Crystal & System & Method & Remark & Result \\
\hline
Cl-terminated α-cristobalite SiO$_{2}$(101) (4.9 Cl/nm²) & surface O atom (bonded to 2 Si; 1.9 Å below the surface's top heavy atom; one of 4 alike) & r2SCAN on r2SCAN+rVV10 geometries & - & ground-state QTAIM charge of O -1.61 e; Bader charge on core-ionised O, counting the hole's positive charge -0.89 e \\
am-InGaZnO$_{4}$ with a surface OH concentration of 6.9 per nm² & surface O atom (bonded to 2 Zn, and to Hf of the adsorbate; 0.2 Å below the adsorbate-free surface's top heavy atom) beside the adsorbed product of the step O-H* + O-HfCl3* → (O)2HfCl2* + HCl (earlier: HfCl4 binds at O-H and loses Cl as HCl), 0.86 nm⁻² coverage & r2SCAN on r2SCAN+rVV10 geometries & one small patch, and a learned potential made the glass; the surface is metastable, as it has a lower form; the product may have lower forms & ground-state QTAIM charge of O -1.25 e; Bader charge on core-ionised O, counting the hole's positive charge -0.76 e \\
β-Ga$_{2}$O$_{3}$ & P replacing O (P$_{O}$), charge -1, on the O site with 3 Ga at 1.84 to 1.94 Å, atom: O with 4 Ga at 1.89 to 2.13 Å, 2.8 Å from the defect & r2SCAN & - & O Bader charge q (ground state) -1.31 e; Bader charge difference Δq of O (defective minus pristine crystal) 0.00 e \\
bare α-Al2O3(0001) & O atom (bonded to Mo, and to Al of the surface) of intact adsorbed MoOCl4, coverage 0.73 per nm² & r2SCAN on r2SCAN+rVV10 geometries & partly dissociated, with a bond stretched by over 18%; a bond of the surface opens; less sure, as electrons probably drifted into a level that the hole pulls down & Bader charge on core-ionised O, counting the hole's positive charge -0.65 e; ΔN$_{Bader}$ of the adsorbate (core-hole state minus ground state, overestimates charge transfer) 0.41 \\